Simulation summary

| Compound | Symmetry | Case | Theory | Remark | Result |
|---|---|---|---|---|---|
| Ba2GaNbO6 | Fm-3m | Dy on Ba's site | r2SCAN with HSE06 band edges | further charges may be stable | zero phonon line (hole capture at charge 0) 4.02 eV; relaxation energy (hole capture at charge 0) 0.94 eV; mean phonon energy (hole capture at charge 0) 75 meV; classical barrier to nonradiative capture (hole capture at charge 0) 2.53 eV; emission peak if radiative (hole capture at charge 0) 3.08 eV; emission width at 300 K (hole capture at charge 0) 0.66 eV |
| Zr2CoP | P21/m | (001) surface, ending in Zr over P | DFT (r2SCAN) | - | work function 2.5 eV |